Calculated properties

With RPBE//rev-vdW-DF2, we obtain for SiC adsorbed on Al/Ir-terminated IrAl(110) (remark: the same calculation in rev-vdW-DF2 missed its lab check) a formation energy relative to CH4(g), SiH4(g) and H2(g) of 2.39 eV.
With RPBE//rev-vdW-DF2, we obtain for the (0001) surface of WAl5 (P6322) (outer planes as cut: Al3/Al2W/Al3/Al2W at depths of 0.0/2.2/4.4/6.6 Å) (remark: not checked against measurements) a WF of 4.25 eV.
Calculations on the Al–O complex (Al_Ga–O_i) in InGaZnO4 (indium gallium zinc oxide) (P2/m) (Ga and Zn ordered in rows, charge +1, C1 but nearly Cs symmetry, local vibrational mode: the 3rd highest of 3) with r²SCAN (remark: may lie within the host's longitudinal optical band) yield a fraction of the mode's kinetic energy on one O atom 1.81 Å from the defect Al atom of 0.23, a KE(defect Al)/KE(mode) of 0.17, a fraction of the mode's kinetic energy on one O atom 1.80 Å from the defect Al atom of 0.12, a fraction of the mode's kinetic energy on one O atom 1.82 Å from the defect Al atom of 0.10 and a kinetic energy distribution (KED) fraction for one oxygen atom in the vicinity of the defect of 0.08.
With ωB97M-V/SMD//B3LYP-D4, we obtain for the first intermediate in the aqueous cleavage of the Si-O bond of Si(OH)3-OAs(OH)2 (a cluster model of arsenic-doped oxide) by H3PO4 (3 further explicit waters, etchant at 1 mol/L, associative path; at this point: adduct) a Wiberg index of the scissile Si–O bond to the leaving group of 0.65, a q_IAO(central Si) of 1.85 e and a q_IAO(leaving O) of -0.95 e.